Simulation summary

Calculations on orthorhombic MnAl6 with TPSS yield a D(E) averaged from about 0.4 eV below to about 0.4 eV above E_F of 0.331 states/eV per atom. With rVV10, we obtain for TaW3S2Se6 (space group No. 187) a bulk modulus of 52 GPa. With DFT-PBEsol, we obtain for Ag2RhAu (space group Cmmm) a bulk modulus of 163 GPa. Calculations on InGa5TeSe2S3 (space group Cm) with r²SCAN+rVV10 (remark: doubtful: it includes the strain energy of another functional's geometry) yield a ΔE_f of -0.66 eV/atom.